orthorhombic MoSi$_4$Ta$_2$Ti [Pmm2, #25]
functional: OFR2
E$_{form}$: -0.28 eV atom⁻¹

rhombohedral BrFIIn [R3m, #160]
functional: SevenNet-l3i5+D3(BJ) (machine-learned potential)
E$_{form}$: -1.28 eV atom⁻¹

trigonal BrCl$_2$K$_3$ [P-3m1, #164]
functional: SevenNet-0+D3(BJ) (machine-learned potential)
E$_{form}$: -2.11 eV atom⁻¹

HfZrRh2Sb2 [R3m]
functional: LAK
E$_{form}$: -1.04 eV atom⁻¹

monoclinic Cl$_4$Cs$_2$I$_2$Th [C2/m, #12]
functional: SevenNet-0+D3(BJ) (machine-learned potential)
E$_{form}$: -2.15 eV atom⁻¹

orthorhombic Al$_2$B$_3$P$_5$ [Imm2, #44]
functional: HSE
remark: doubtful: it includes the strain energy of another functional's geometry
E$_{form}$: -0.39 eV atom⁻¹

monoclinic BrCl$_2$NbO [C2/m, #12]
functional: HSE06+D3(BJ)
E$_{form}$: -1.72 eV atom⁻¹

tetragonal ordered In$_{0.5}$Ga$_{0.5}$As [I-42d, #122]
functional: PET-MAD-S 1.6 (machine-learned potential)
E$_{form}$: -0.40 eV atom⁻¹